First-principles data

| compound | space group | case | theory | remark | result |
|---|---|---|---|---|---|
| Sn2Cu2InYS6 | C2 | - | MACE-MPA-0 (machine-learned potential) | - | transverse wave speed cT in a polycrystalline solid 1.775 km s⁻¹; Debye temperature ΘD from the average sound velocity 210.1 K |
| CrCu2S4 | P-42m | sheet, 1-layer-thick film | r²SCAN+rVV10 | - | ΔHf -0.42 eV atom⁻¹ |
| GaPd2Sr | R-3m | - | HISS | - | density of electronic states g(E) within roughly 0.4 eV on either side of the Fermi level 0.329 states/eV per atom |
| GaMoTa2 | P4/mmm | - | LDA (VWN) | - | density of electronic states g(E) within roughly 0.2 eV on either side of the Fermi level 0.641 states/eV per atom; average vF 3.734 10⁵ m/s |
| (010) disodium cyanamide surface | C2/m | 9.9 Å thick film | DFT (PBEsol) | - | surface formation energy 0.31 J/m^2 |
| (100) TiNaK2OF5 surface | I4mm | 5.9 Å thick film | hybrid DFT (HSE06) | - | ionization potential 7.87 eV |
| HfNiP2 | P4/nmm | neutral C interstitial, 32 atoms per supercell | r²SCAN+SOC | doubtful: the average over energy may be far from the value at the Fermi level itself, and can even change the other way | density of electronic states g(E) within roughly 0.4 eV on either side of the Fermi level 0.373 states/eV per atom |
| (101) In2Pd4La surface | I4/mmm | 13.1 Å thick film | OFR2 | - | workfunction 4.36 eV |
| ZrSeHI | R3m | sheet, 3 layers | r²SCAN+D3(BJ) | - | calculated energy band gap 0.00 eV |
| L12 AlPt3 | - | Pb replacing Al, site fraction 1/8 | r²SCAN+SOC | - | density of electronic states g(E) within roughly 0.4 eV on either side of the Fermi level 0.542 states/eV per atom |
| ordered Ba0.875Ca0.125 | Fm-3m | Hf replacing Ca, site fraction 1/4 | MS-PBEl | doubtful: a missing or small moment may come from starting with too little spin, or none | density of electronic states g(E) within roughly 0.4 eV on either side of the Fermi level 1.726 states/eV per atom |
| IrTbSi3 | I4mm | Bi replacing Si (5-fold site), site fraction 1/15 | PET-OMat-S (machine-learned potential) | - | substitution energy 1.98 eV |
| (100) Al2Sc2La surface | P4/mbm | 4.3 Å thick film | GAM | - | density of electronic states g(E) within roughly 0.2 eV on either side of the Fermi level 1.734 states/eV per atom |
| ScFeIrRh | F-43m | (110) surface, 6.5 Å film | DFT (PBEsol) | - | workfunction 4.35 eV |
| AgTi2 | I4/mmm | Cd replacing Ti, doped with 5.56% cadmium | HSEsol | - | density of electronic states g(E) within roughly 0.4 eV on either side of the Fermi level 0.420 states/eV per atom |
| In2Al10P4Bi3As5 | P1 | - | DFT (r2SCAN) | doubtful: it includes the strain energy of another functional's geometry | ΔHf -0.41 eV atom⁻¹ |
| Pt5NiCu6 | Immm | (001) surface, 5.7 Å film | DFT (PBEsol) | - | workfunction 5.36 eV |
| (110) PbCa surface | P4/mmm | 20.1 Å thick film | PET-OMAD-S (machine-learned potential) | - | surface formation energy 0.45 J/m^2 |
| Sn6InCu3Au2 | Cm | neutral vacant Cu site (next to 1 Au, 1 Cu and 6 Sn), 36-atom cell, chemical potentials of the pure elements | DFT (r2SCAN) | - | defect formation energy 0.25 eV |
| (10-10) Sn3Co2RuSc3 surface | P-62m | 12.8 Å thick film | DFT (PBEsol) | - | net spin moment 0.01 μB per atom |
| ordered Zr4Zn1.5Cd0.5O | P1 | - | hybrid DFT (HSE06) | - | ΔHf -0.92 eV atom⁻¹ |
| CuNiV2 | P4/mmm | - | MACE-MPA-0 (machine-learned potential) | - | V/N 12.5 A^3/atom |
| MgLa2Pt3Sn4 | P-4m2 | neutral La vacancy, 30-atom cell | hybrid DFT (HSE06) | - | density of electronic states g(E) within roughly 0.4 eV on either side of the Fermi level 0.381 states/eV per atom |
| MgCoSn | P4/nmm | - | DFT (r2SCAN) | doubtful | bulk modulus 71 GPa |